First-principles data

Compound & Symmetry & System & Functional & Remark & Result \\
\hline
the reaction RhCp(CO)2* + H* → Rh(CO)2* + CpH* on Si-terminated MnP-type RhSi(011) (axes b < a < c) & - & - & r²SCAN+rVV10//rev-vdW-DF2 & the same calculation in rev-vdW-DF2 missed its lab check; the path may rise further; a lower path, on which other bonds change too, may exist; only an estimate, as no saddle converged & activation energy relative to the separately adsorbed reactants 1.06 eV \\
pair of neutral Ar and As atoms in vacuum & - & lowest-lying state found, unrestricted orbitals & scalar-relativistic r²SCAN & - & S² expectation value at an internuclear distance of 0.2 Å 3.75; S² expectation value at an internuclear distance of 0.25 Å 3.75; S² expectation value at an internuclear distance of 0.3 Å 3.75; S² expectation value at an internuclear distance of 0.35 Å 0.75; S² expectation value at an internuclear distance of 0.4 Å 3.76; S² expectation value at an internuclear distance of 0.45 Å 3.76 \\
InGaZnO4 & P2/m, monoclinic & N-vacancy pair (NO–VIn), Ga/Zn row ordering, q = 0, S = 1, In site (6 O neighbors, mean distance 2.19 Å) and O site (1 Ga + 3 In neighbors, mean distance 2.15 Å), near-C1 symmetry & hybrid DFT (HSE06) & - & net spin magnetization summed over all Ga sites 0.00 electrons; net spin magnetization summed over all In sites 0.08 electrons; net spin magnetization summed over all N sites 0.86 electrons; net spin magnetization summed over all O sites 1.00 electrons; net spin magnetization summed over all Zn sites 0.05 electrons \\
gaseous C8H12GeO8 (SMILES CC(=O)[O][Ge]([O]C(C)=O)([O]C(C)=O)[O]C(C)=O) & - & from the crystal with space group P-421c, 2 formula units per primitive cell, hypothetical packing copied from the Si analogue & rev-vdW-DF2 & - & permanent electric dipole moment (μ) 4.07 D; average Ge–O bond length 1.888 Å \\
the asymmetric 61.9° grain boundary (1 -5 5)/(-7 -1 1) (Σ17) in CsCl-type NiAl & - & - & DFT (r2SCAN) & not checked against measurements & excess energy of the grain boundary per unit area 1.22 J/m^2 \\
ThCr2Si2-type SrPd2Sb2 & I4/mmm & r2SCAN structure & r²SCAN + SOC + Boltzmann transport with a constant relaxation time & the same calculation in r2SCAN missed its lab check on Hall coefficients for a constant mean free path & ordinary RH at 295 K (H ∥ a, low-field limit, negative if electron-like) 1.68 ×10⁻¹⁰ m³/C; weak-field ordinary Hall constant at 295 K for a c-axis field (positive if hole-like) -0.932 ×10⁻¹⁰ m³/C; ordinary Hall coefficient R0 in the weak-field limit at 295 K, averaged over directions (negative for electron-like carriers) 0.807 ×10⁻¹⁰ m³/C \\
EtI adsorbed on bare Mo(110) & - & coverage 0.89 per nm², intact & vdW-DF2 & the same calculation in r2SCAN+rVV10 missed its lab check; at best metastable, as a reacted form is lower in r2SCAN+rVV10 & electronic adsorption energy ΔE_ads, exothermic negative -0.87 eV \\
phosphosilicate glass (PSG) with P:Si = 1:8 (Si32P4O74 model) & - & reaction Si-O + HBr → Si-Br + H-O of one molecule with one Si-O bond, representative scissile bond of 1.61 Å, attacked Si center 4-fold coordinated by O, departing O 2-fold by Si with a bond angle of 162° & PBE0-D3(BJ) on r²SCAN+rVV10 geometries & the glass is a bond-switching model & calculated band gap at Γ of the host cell before the molecule is added 7.79 eV; calculated Eg(Γ) of the cell in the reactant complex 7.28 eV \\